Simulation summary

| Compound | Symmetry | System | Theory | Theoretical band gap [eV] | measured |
|---|---|---|---|---|---|
| tetragonal AuLa3N3 | P4/mmm, no. 123 | +1.5% [100] uniaxial strain | HSE06 | 0.00 | - |
| monoclinic HgK2Se2 | C2/m, no. 12 | - | evGW0@r2SCAN | 3.73 | - |
| Co3Ir2Si5 | C2/m | - | v2-sregTM | 0.00 | - |
| tetragonal AlCuTe2 | P4_2/m, no. 84 | - | HLE17 | 2.25 | AlCuTe2 (chalcopyrite, I-42d): band gap 2.06 eV (300 K) |